Simulation summary

B-vanadium pentoxide in C2/c, No. 15 was studied in r²SCAN+U, where its total magnetic moment per atom equals 0.0 μB per atom.

SrGePN3 in P212121 was studied in r²SCAN, where its total magnetic moment per atom equals 0.0 μB per atom.